Simulation summary

r2SCAN+rVV10 run on Ba5P2OS (Cmc21) finished: magnitude of CQ(S) = 1.01 MHz, highest NQR transition frequency for S = 0.518 MHz